diamond cubic Si [Fd3̄m], Pt on a lattice site (Pt_Si), net magnetization 0 μB (q = 0), 1 μB (q = -1); DD-r2SCAN (remark: the spin is unsure; other motions may carry the capture; the carrier changes its orbital on the way; such barriers missed their lab check, and real ones can be far lower); Marcus hole-capture barrier, q = -1: 0.96 eV
monoclinic HfO2 [P21/c], Cu on Hf's site, net spin 2 μB at charge +1 and 1 μB at charge 0; HSE06 hybrid DFT (remark: the same atoms are lower as another defect; the spin is unsure; the host also self-traps holes; from an extrapolated curve; such barriers missed their lab check, and real ones can be far lower); Marcus hole-capture barrier, q = 0: 0.09 eV